2H-AgCoO2 (P63/mmc), (10-10) surface
functional: HSE06, with the vacuum from r2SCAN+rVV10
ionization energy (HSE06): 6.45 eV
HSE06 electron affinity of the most stable surface: 3.69 eV

(001)-oriented tetragonal Sn₂OS surface (No. 129)
functional: HSE06, with the vacuum from r2SCAN+rVV10
ionization energy (HSE06): 4.67 eV
HSE06 electron affinity of the most stable surface: 3.05 eV

(112̄0)-oriented rosiaite-type PbSb₂O₆ surface
functional: HSE06, with the vacuum from r2SCAN+rVV10
ionization energy (HSE06): 7.34 eV
HSE06 electron affinity: 3.94 eV

(0001)-oriented hexagonal BN surface (No. 187)
functional: HSE06, with the vacuum from r2SCAN+rVV10
ionization energy (HSE06): 6.59 eV
HSE06 electron affinity of the most stable surface: 0.89 eV
expt.: BN (cubic, F-43m): electron affinity -0.3 eV

PbGe3Se4 (Pm), (10-2) surface
functional: HSE06, with the vacuum from r2SCAN+rVV10
ionization energy (HSE06): 5.24 eV
HSE06 electron affinity of the most stable surface: 4.10 eV

(001)-oriented monoclinic CaBiO₂Cl surface (No. 11)
functional: HSE06, with the vacuum from r2SCAN+rVV10
ionization energy (HSE06): 7.04 eV
HSE06 electron affinity: 2.44 eV

(001)-oriented tetragonal CsPbOF surface (No. 129)
functional: HSE06, with the vacuum from r2SCAN+rVV10
ionization energy (HSE06): 5.08 eV
HSE06 electron affinity: 1.55 eV

CuAl3P2Se2 (P-4m2), (001) surface
functional: HSE06, with the vacuum from r2SCAN+rVV10
ionization energy (HSE06): 5.41 eV
HSE06 electron affinity: 3.52 eV